Within TASK, the nitrogen vacancy with an added hydrogen atom near the interface of Al2SiO5 deposited on GaN(0001) (0.8 Å into the GaN from interface 2, the N face, (000-1), of GaN against Al2SiO5) (remark: one site in one model; one charge is only metastable; its depth differs with its charge; the same calculation in HSE06 missed its lab check) is found to have a transition level above valence band of GaN (0/-1) of 3.43 eV and a transition level above valence band of GaN (-1/-2) of 3.89 eV.
Within DFT-HSE06, (V_N + H) near the interface of polar-oriented GaN with overlying Si3N4 (3.9 Å into the GaN from interface 1, the Ga face, (0001), of GaN against Si3N4) (remark: one site in one model; a metastable level; the passivant doesn't stay bonded at the defect; this method missed its lab check) is found to have a transition level above valence band of GaN (+2/+1) of 2.35 eV.
Within DFT-HSE06, the nitrogen vacancy with an added fluorine atom near the interface of Al2O3 deposited on GaN(0001) (6.2 Å into the GaN from interface 2, the N face, (000-1), of GaN against Al2O3) (remark: one site in one model; this method missed its lab check) is found to have a transition level above valence band of GaN (+2/0) of 2.63 eV.
gallium vacancy near the heterointerface of pseudomorphic Al0.5Ga0.5N grown on GaN(0001) (1.6 Å into the Al0.5Ga0.5N from interface 1, the Ga face, (0001), of GaN against Al0.5Ga0.5N, at a site bonded to 4 N) was studied in HISS (remark: one site in one model; a metastable level in HSE06; the defect moves or rebonds away from this site; the same calculation in HSE06 missed its lab check), where its transition level above valence band of GaN (+3/+2) equals 1.28 eV.
vacant O site near the boundary between HfO2 and GaN(0001) (0.8 Å into the amorphous HfO2 from interface 1, the Ga face, (0001), of GaN against HfO2) was studied in DFT-r2SCAN (remark: one site in one model; a metastable level in HSE06; includes a wider rearrangement of the stack; the same calculation in HSE06 missed its lab check), where its transition level above valence band of GaN (+1/0) equals 1.48 eV.
F at the N site near the SiO2-on-GaN polar-face interfaces (3.2 Å into the GaN from interface 1, the Ga face, (0001), of GaN against SiO2) was studied in DFT-r2SCAN (remark: one site in one model; a metastable level in HSE06; its depth differs with its charge; the same calculation in HSE06 missed its lab check), where its transition level above valence band of GaN (+2/+1) equals 2.11 eV and its transition level above valence band of GaN (+1/0) equals 1.76 eV.
Within TASK, the nitrogen vacancy with added fluorine near the interface of pseudomorphic Al0.25Ga0.75N on GaN(0001) (1.6 Å into the Al0.25Ga0.75N from interface 2, the N face, (000-1), of GaN against Al0.25Ga0.75N) (remark: one site in one model; the same calculation in HSE06 missed its lab check) is found to have a transition level above valence band of GaN (+2/0) of 2.32 eV.